formula	symmetry	system	theory	remark	result	measured
RbAuF6	No. 166	-	r2SCAN	-	calculated band gap 2.83 eV	-
SiGe4C	No. 156	+0.75% uniaxial strain parallel to [1-100]	GFN1-xTB (tight binding)	-	cell volume per atom 20.4 A^3/atom	-
BaScTe3	No. 12	-	PBEsol	-	Debye temperature ΘD from the average sound velocity 156.9 K	-
Ti2SSe2Te	No. 156	-	OFR2	-	DOS near EF (about ±0.2 eV) 0.344 states/eV per atom	-
SrCaCdAsSb	Cmc21	+2% uniaxial strain along [100]	M11	-	calculated band gap 5.25 eV	-
InAl2AsPSb	C2	-	r2SCAN	-	formation energy from the elements -0.43 eV per atom	-
Nb2MoO8	No. 35	-	HSE12	-	calculated lowest direct band-gap energy E_dir 3.342 eV	-
Co2ZrSi2	No. 69	-	PET-OMat-S (machine-learned potential)	-	cell volume per atom 13.6 A^3/atom	-
Rb2GeF2Cl4	No. 139	-	r2SCAN	-	formation energy from the elements -2.06 eV per atom	-
TiReSn2S8	No. 12	at the lattice parameters of ZrReSn2S8	HSE06	-	DOS near EF (about ±0.4 eV) 0.338 states/eV per atom	-
Y2CS	R3m	-	PET-OMAD-S (machine-learned potential)	-	cell volume per atom 18.5 A^3/atom	-
Mg3CdTe4	P-43m	-	PET-MAD-S 1.6 (machine-learned potential)	-	cell volume per atom 34.1 A^3/atom	-
PdNi2Ga	No. 123	-	r2SCAN	without LO-TO splitting	top zone-centre optical mode 265 cm⁻¹	-
Ti3Zn2In	Cmmm	-	MACE-MPA-0 (machine-learned potential)	-	compression modulus 110 GPa	-
CaMg2Se3	P-3m1	-	TASK	-	effective mass of electrons 0.47 m_0	-
NbWRuC	No. 187	-	HSE06	-	DOS near EF (about ±0.2 eV) 0.445 states/eV per atom	-
Tl2H2I3Br	No. 42	-	SCAN+rVV10	-	cell volume per atom 31.3 A^3/atom	-
CaNiZn4	P-6m2	-	r2SCAN	-	phonon-limited basal-plane resistivity at room temperature 22.54 micro-ohm cm; phonon contribution to the c-axis resistivity at room temperature 11.82 micro-ohm cm; λe-ph 0.476; mean free path of electrons at room temperature 7.757 nm	-
TiAu3In2	P4/mmm	-	PBEsol	-	transverse elastic wave velocity in the polycrystal 1.043 km s⁻¹; Debye temperature ΘD from the average sound velocity 133.6 K	-
Fe2Se3 (iron(III) selenide)	No. 167	-	HSE06	-	cell volume per atom 16.1 A^3/atom	-
LaPt4Pd	No. 216	-	HISS	without LO-TO splitting	top zone-centre optical mode 238 cm⁻¹	-
GaAlP2	No. 115	-	PET-OMAD-S (machine-learned potential)	-	cell volume per atom 20.3 A^3/atom	-
SrMn2Bi2	No. 164	-	HISS	not the ground state	cell volume per atom 31.5 A^3/atom	-
Al4GeO8	No. 12	-2% uniaxial strain parallel to [100]	PBEsol	without LO-TO splitting	top zone-centre optical mode 876 cm⁻¹	-
V2ZnCu	P4mm	-	r2SCAN	-	formation energy from the elements 0.07 eV per atom	-
BeCuGaS3	No. 8	-	PBEsol+D3(BJ)	-	effective mass of electrons 0.23 m_0	-
Zr2AlIn	No. 139	-	LDA	-	formation energy from the elements -0.43 eV per atom	-
Ge3Si2	No. 166	biaxial ε∥ = +3%, (0001) plane	PET-OMAD-S (machine-learned potential)	-	lowest zone-center optical phonon frequency (negative if imaginary) 50.82 cm⁻¹	-
RbCdInF6	P312	-	PBEsol	-	calculated band gap 4.33 eV	-
NbRh2Al	Fm-3m	-	LDA	-	DOS near EF (about ±0.2 eV) 1.239 states/eV per atom; avg. Fermi velocity vF 2.187 10⁵ m/s	-
w-BN	P63mc	+3.38% shear strain between [1-100] and [11-20]	r2SCAN+D4	-	lowest zone-center optical phonon frequency (negative if imaginary) 486.3 cm⁻¹; average ε∞ 4.460; long-wavelength index of refraction (isotropic average) 2.112	unstrained BN (cubic): electronic permittivity 4.5 (polycrystal, 298 K, hot-pressed compact of crystallites, infrared reflectivity oscillator analysis); unstrained BN (phase not stated): refractive index 2.117 (at 589 nm, 4-coordinate polymorph)
Sr4OSe3	P4/mmm	-	PBEsol	-	compression modulus 48 GPa	-